Simulation summary

r²SCAN predicts that Ba2Cu2HfS5 (space group C2/m) (at 300 K) has a lattice thermal conductivity along the a axis of 1.5 W/m·K, a lattice thermal conductivity along the b axis of 3.1 W/m·K and a lattice thermal conductivity along the c axis of 1.3 W/m·K.